At the OFR2 level, MoPtGa (Cmmm) (lattice parameters set to MoPtAl values) shows a density of states within about 0.2 eV of the Fermi level of 0.519 states/eV per atom. At the DFT-HSE06 level, Ir$_{7}$Ga (Fm-3m) (remark: doubtful) shows a density of states within about 0.2 eV of the Fermi level of 0.712 states/eV per atom. According to BEEF-vdW, Ti$_{3}$NbMn$_{4}$ (Pmmm) has a density of states within about 0.2 eV of the Fermi level of 0.946 states/eV per atom. According to WC, ScAl$_{2}$Ga$_{6}$ (P6/mmm) (remark: doubtful: the k-mesh, or the interpolation on it, may be too coarse) has a density of states within about 0.2 eV of the Fermi level of 0.408 states/eV per atom. According to DFT-r2SCAN, VAu (P2$_{1}$/m) (remark: doubtful) has a density of states within about 0.2 eV of the Fermi level of 0.694 states/eV per atom and a mean Fermi velocity of 3.494 10⁵ m/s. At the MGGAC level, LaGa$_{2}$ (P6/mmm) (lattice parameters set to CaGa$_{2}$ values) shows a density of states within about 0.2 eV of the Fermi level of 0.594 states/eV per atom and a mean Fermi velocity of 4.614 10⁵ m/s. According to WC, Cd$_{3}$Sn$_{2}$Se$_{2}$Te$_{3}$ (C2/m) (-0.75% (001) biaxial strain) has a density of states within about 0.2 eV of the Fermi level of 0.129 states/eV per atom. According to DFT-r2SCAN, NiCuSn (Imma) (at 4.5 gigapascals) has a density of states within about 0.2 eV of the Fermi level of 0.520 states/eV per atom. At the AM05 level, ScCu$_{2}$TaO$_{6}$ (R3) (remark: doubtful) shows a density of states within about 0.2 eV of the Fermi level of 0.493 states/eV per atom, a spin polarisation near the Fermi level of -42.90 % and a largest spin moment on one atom of 0.579 μB. At the vdW-DF-cx level, Ni$_{5}$GaSe$_{2}$ (I4/mmm) (-3% (001) biaxial strain) shows a density of states within about 0.2 eV of the Fermi level of 0.474 states/eV per atom. At the DFT-r2SCAN level, Zr4RuNi (P4/mmm) shows a density of states within about 0.2 eV of the Fermi level of 0.874 states/eV per atom. At the r²SCAN+SOC level, Sc$_{6}$PtSe$_{2}$ (P-62m) (lattice parameters set to Sc$_{6}$PtTe$_{2}$ values) shows a density of states within about 0.2 eV of the Fermi level of 1.143 states/eV per atom. At the DFT-r2SCAN level, Hf$_{5}$Fe$_{4}$Ga (P4/mmm) shows a density of states within about 0.2 eV of the Fermi level of 0.562 states/eV per atom and a largest spin moment on one atom of 1.340 μB. According to MS1, FeAlGe (I4mm) has a density of states within about 0.2 eV of the Fermi level of 0.189 states/eV per atom, a mean Fermi velocity of 5.376 10⁵ m/s, a spin polarisation near the Fermi level of 100 % and a largest spin moment on one atom of 1.174 μB. At the SOGGA11 level, ZrNb$_{2}$WC$_{4}$ (C2/m) shows a density of states within about 0.2 eV of the Fermi level of 0.397 states/eV per atom. According to AM05, V$_{5}$CuCo$_{4}$ (P4/mmm) has a density of states within about 0.2 eV of the Fermi level of 1.155 states/eV per atom. At the DFT-r2SCAN level, Sc4CdCu2Zn (R-3m) (-1.5% biaxial strain in the (0001) plane) shows a density of states within about 0.2 eV of the Fermi level of 0.708 states/eV per atom, an energy relative to the unstrained cell of 4.822 meV/atom and a mean in-plane stress, positive in tension of -2.863 GPa. According to vdW-DF2, tin(IV) selenide (R-3m) has a density of states within about 0.2 eV of the Fermi level of 0.301 states/eV per atom, a mean Fermi velocity of 2.158 10⁵ m/s, a shear modulus (Hill average) of 10.87 GPa, a Young's modulus (Hill average) of 28.19 GPa, an elastic constant C11 of 73.18 GPa and an elastic constant C12 of 20.22 GPa. According to DFT-r2SCAN, La$_{3}$Ni$_{4}$Ga$_{2}$ (C2/m) (-1.6% (100) biaxial strain) has a density of states within about 0.2 eV of the Fermi level of 0.771 states/eV per atom, an energy relative to the unstrained cell of 2.501 meV/atom and a mean in-plane stress, positive in tension of -1.141 GPa. According to DFT-PBEsol, W$_{2}$Co$_{3}$PtNi$_{2}$ (Pmm2) (lattice parameters set to Fe$_{2}$Co$_{3}$PtNi$_{2}$ values) has a density of states within about 0.2 eV of the Fermi level of 0.811 states/eV per atom, a shear modulus (Hill average) of 150.1 GPa, a Young's modulus (Hill average) of 399.0 GPa, a Poisson's ratio (Hill average) of 0.330, a longitudinal speed of sound in a polycrystal of 6.116 km/s and a transverse speed of sound in a polycrystal of 3.084 km/s. According to AM05, CoNiPd$_{2}$ (P-6m2) has a density of states within about 0.2 eV of the Fermi level of 1.463 states/eV per atom, a spin polarisation near the Fermi level of -78.38 % and a largest spin moment on one atom of 1.940 μB. At the DFT-r2SCAN level, CaPdSi$_{3}$ (Cmmm) shows a density of states within about 0.2 eV of the Fermi level of 0.299 states/eV per atom. According to DFT (LDA), Mg$_{5}$Zn (Amm2) (biaxially strained by +3% in the (100) plane, cell otherwise fixed) has a density of states within about 0.2 eV of the Fermi level of 0.362 states/eV per atom. At the MS-PBEl level, Au$_{2}$SnSb (P4/mmm) (-1.6% strain applied along the [110] axis) shows a density of states within about 0.2 eV of the Fermi level of 0.427 states/eV per atom, a mean Fermi velocity of 11.93 10⁵ m/s, an energy relative to the unstrained cell of 3.526 meV/atom and a uniaxial stress, positive in tension of -3.136 GPa. According to DFT-r2SCAN, Be$_{2}$Hf (P6/mmm) has a density of states within about 0.2 eV of the Fermi level of 0.489 states/eV per atom and a mean Fermi velocity of 5.555 10⁵ m/s. According to SOGGA, Hf$_{4}$Zr$_{2}$FeAs$_{2}$ (Amm2) has a density of states within about 0.2 eV of the Fermi level of 0.860 states/eV per atom. According to DFT (LDA), Cu$_{2}$AuGaSe$_{4}$ (I-42m) (-2% (100) biaxial strain) (remark: doubtful: the average over energy may be far from the value at the Fermi level itself, and can even change the other way) has a density of states within about 0.2 eV of the Fermi level of 0.590 states/eV per atom. At the DFT-PBEsol level, Nb$_{3}$Ru$_{2}$Mo$_{2}$ (R-3m) shows a density of states within about 0.2 eV of the Fermi level of 0.921 states/eV per atom. At the DFT (LDA) level, PbPd$_{6}$Bi (P4/mmm) (remark: doubtful: the k-mesh, or the interpolation on it, may be too coarse) shows a density of states within about 0.2 eV of the Fermi level of 0.496 states/eV per atom. At the HISS level, Y$_{4}$Co$_{4}$InGa (C2) (moments aligned ferromagnetically) shows a density of states within about 0.2 eV of the Fermi level of 0.428 states/eV per atom, a spin polarisation near the Fermi level of -27.50 % and a largest spin moment on one atom of 1.944 μB. According to HSE06+D3(BJ), Sn2PSe2 (R-3m) has a density of states within about 0.2 eV of the Fermi level of 0.189 states/eV per atom. According to DFT-HSE06, AsSb2Te4 (R-3m) has a density of states within about 0.2 eV of the Fermi level of 0.437 states/eV per atom.